Computed values

## monoclinic TlHClBr (space group Cm, No. 8), (010) facet, 7.5 Å thick film
HSE06 results
IP: 6.63 eV